{"compound": "lone O2 molecule on a free-standing h-BN monolayer with a nine-atom triangular hole (six B, three N) whose 9 edge atoms are each capped by a single H", "system": "in its physisorption well", "method": "RPBE-D3(0) on r2SCAN+rVV10 geometries", "total magnetic moment μ_tot (spin contribution) [μ_B]": 2}
{"compound": "Si on N's site with added H near the interface of Si3N4 on the polar faces of GaN", "system": "3.9 Å into the GaN from interface 1, the Ga face, (0001), of GaN against Si3N4", "method": "HSE06 hybrid DFT", "remark": "one site in one model; its depth differs with its charge", "integrated spin density in charge state +4 [μ_B]": 0.00}
{"compound": "a Si vacancy near the interface of nitrided SiO2 on Si(110)", "system": "2.7 Å into the Si from interface 1, at a site bonded to 4 Si", "method": "HSE06 hybrid DFT", "remark": "one site in one model; the defect moves or rebonds away from this site; its rebonding leaves an atom further out short of a bond", "integrated spin density in charge state 0 [μ_B]": 0.00, "shortest Si–Si internuclear distance across the vacancy with defect charge q = 0 [angstrom]": 2.35}
{"compound": "O vacancy with 2 La in place of 2 Hf beside it near the interface of amorphous HfO2 on monolayer MoS2", "system": "1.1 Å into the amorphous HfO2 from interface 1", "method": "HSE06+D3(BJ)", "remark": "one site in one model", "integrated spin density in charge state 0 [μ_B]": 0.00}
{"compound": "a C vacancy near the interface of SiO2 on the polar faces of 4H-SiC (model 3)", "system": "0.7 Å into the 4H-SiC from interface 2, the C face, (000-1), of 4H-SiC against SiO2, at a site bonded to 4 Si", "method": "HSE06 hybrid DFT", "remark": "one site in one model", "integrated spin density in charge state +1 [μ_B]": 1, "shortest Si–Si internuclear distance across the vacancy with defect charge q = +1 [angstrom]": 2.75, "largest Hirshfeld atomic magnetic moment, on Si, in charge state +1 [μ_B]": 0.28}
{"compound": "C_O + H near the interface of amorphous Al2O3 on amorphous InGaZnO4", "system": "6.3 Å into the amorphous InGaZnO4 from interface 2", "method": "HSE06 hybrid DFT", "remark": "one site in one model", "integrated spin density in charge state +5 [μ_B]": 0.00}
{"compound": "substitutional N on an O site near the amorphous HfO2/amorphous InGaZn4O7 interface", "system": "0.8 Å into the amorphous InGaZn4O7 from interface 2, at a site bonded to 1 Hf + 1 In + 2 Zn", "method": "HSE06 hybrid DFT", "remark": "one site in one model", "integrated spin density in charge state 0 [μ_B]": 1, "length of the shortest bond formed by the N atom, with Zn, charge state 0 [angstrom]": 1.929, "net atomic charge on the N atom from IAO population analysis, charge state 0 [e]": -0.96, "largest Hirshfeld atomic magnetic moment, on N, in charge state 0 [μ_B]": 0.72}
{"compound": "Al interstitial inside the layer of free-standing monolayer 2H-WS2", "method": "HSE06 hybrid DFT", "remark": "the same atoms are lower as another defect; such sites, shapes and spins missed their lab check", "net spin magnetic moment (q = 0) [μ_B]": 1, "nearest-neighbour Al–S distance in charge state 0 [angstrom]": 2.19, "Bader charge of the Al atom in charge state 0 [e]": 2.27, "net spin magnetic moment (q = -1) [μ_B]": 2, "nearest-neighbour Al–S distance in charge state -1 [angstrom]": 2.20, "Bader charge of the Al atom in charge state -1 [e]": 2.25}